Formula	Space group	Method	Resistivity at 300 K of a square wire 8 nm wide in r2SCAN [μΩ cm]
NiBe4Ge	F-43m	DFT-r2SCAN	48.1
Zr2SiSb3	P-4m2	DFT-r2SCAN	46.8
ThPd2Si2	I4/mmm	DFT-r2SCAN	21.2
Nb3Os	Fm-3m	DFT-r2SCAN	21.3
MgNi2Si2	I4/mmm	DFT-r2SCAN	25.8
SrNi2Ge	P6_3/mmc	DFT-r2SCAN	13.7
Lu2BiAs	P6_3/mmc	DFT-r2SCAN	68.4
Zr2InC MAX phase	-	DFT-r2SCAN	22.0
Li2MgGa2	R-3m	DFT-r2SCAN	34.3
TiCu2Zn	Fm-3m	DFT-r2SCAN	27.1
Y3Se4	Pm-3m	DFT-r2SCAN	49.5
WAl5	R-3c	DFT-r2SCAN	45.0
half-Heusler MgCuBi	F-43m	DFT-r2SCAN	47.2
SrPdSi3	I4mm	DFT-r2SCAN	32.3
La3P2I	P-3m1	DFT-r2SCAN	52.5
LaInSn2	P4/mmm	DFT-r2SCAN	35.7
LiNiRhGe	F-43m	DFT-r2SCAN	29.4
Rh2Pd2Be3Al	P4/mmm	DFT-r2SCAN	24.5
AlB2	P6/mmm	DFT-r2SCAN	12.5
NiPtCuGa	P4/nmm	DFT-r2SCAN	15.3
TiAl3-type Pd3In	I4/mmm	DFT-r2SCAN	16.7
Ba2Tl3Sn	P3m1	DFT-r2SCAN	171.9
YbGa	Cmcm	DFT-r2SCAN	33.8
Y3V2N6	I4/mmm	DFT-r2SCAN	52.2
ordered Rb0.5K0.5Cu2Si	P-6m2	DFT-r2SCAN	21.4
LiAl7	P4/mmm	DFT-r2SCAN	7.0
Ho2Cu2GaSi	P3m1	DFT-r2SCAN	60.2
NaHg2	P6/mmm	DFT-r2SCAN	29.8
Li3CoNi3Al7	R3m	DFT-r2SCAN	19.8
MgPd2Cu	Fm-3m	DFT-r2SCAN	32.3
HfBeSi	P6_3/mmc	DFT-r2SCAN	56.9
NaTaWB6	R3m	DFT-r2SCAN	47.9